Calculated properties

Compound, Space group, Functional, Energy of mixing from Al5N3As2 and Ga5N3As2 in the C2 structure [meV/atom]
AlGa4N3As2, P1, r2SCAN, -20.85
monoclinic Al₂Ga₃N₃As₂, "C2, no. 5", HSE06, -36.45